DFT results

1. Cr2As in P4/nmm, (100) slab, 7.0 Å thin film: MS0 (remark: doubtful) E_vac − EF 4.20 eV
2. EuNiSi2 in Cmcm, (001) slab, 8.0 Å thin film: HSE06 (remark: not the ground state; doubtful: it includes the strain energy of another functional's geometry) surface energy 1.24 J/m²
3. Co5Ge3 in P6_3/mcm, zinc at the germanium position, 1/12 substitution: PBEsol DOS within ~0.4 eV of EF 1.004 states/eV per atom, spin polarisation of the electronic states near the Fermi level -52.01 %, total magnetic moment per cell 14.49 μ_B, max. atomic spin moment ms 1.221 μ_B
4. Ti2RuB2 in P4/mbm, (100) surface, 8.7 Å film: SevenNet-l3i5 (machine-learned potential) surface energy 2.74 J/m²
5. Rb2CdZn2O4 in C2/m, (110) slab, 6.5 Å thin film: PBEsol CBM depth below vacuum 2.30 eV
6. Pd2InSb in P-6m2: PBEsol DOS within ~0.4 eV of EF 0.469 states/eV per atom
7. MnNi3Zn2 in P-3m1: r2SCAN elastic modulus C13 77.49 GPa, elastic modulus C33 337.4 GPa, elastic modulus C44 64.14 GPa, max. atomic spin moment ms 3.728 μ_B, ν_VRH 0.302, longitudinal acoustic velocity (polycrystalline average) 5.561 km/s
8. MgZrIrIn in F-43m, (110) slab, 4.6 Å thin film: HSE06 (remark: doubtful: the k-mesh, or the interpolation on it, may be too coarse) E_vac − EF 3.85 eV
9. K2Mg2AsBi in P4mm, copper at the magnesium position, 1/8 substitution: r2SCAN unit-cell parameter a 4.644 angstrom, lattice constant c 8.203 angstrom, average nearest-neighbor distance at the 4-coordinate dopant site 2.781 angstrom, per-atom volume change ΔV/V0 -2.141 %
10. Co3PtNi2, (100)-oriented film, thickness ≈ 11 Å, indices referred to the ordered cell, Fe substituted for the outermost Ni: r2SCAN net spin moment 1.49 μB/atom
11. Co2NiCu in R3m, (11-20) slab, 3.7 Å thin film: HSE06 theoretical bandgap energy 0.00 eV
12. FeB-type TiSi in Pnma, (110) slab, 4.7 Å thin film: vdW-DF-cx E_vac − EF 4.27 eV
13. Ti2VGe6 in C222, neutral titanium vacancy, 36-atom simulation cell: r2SCAN DOS within ~0.4 eV of EF 0.425 states/eV per atom
14. TiSnS3Se, neutral tin vacancy in a sheet, 36-atom cell, chemical potentials of the pure elements: PET-OMat-S (machine-learned potential) defect formation energy 2.36 eV
15. PtIn2 in Fm-3m: HSE06 DOS within ~0.4 eV of EF 0.350 states/eV per atom
16. MgCd2O3 in Cc: TASK theoretical bandgap energy 1.93 eV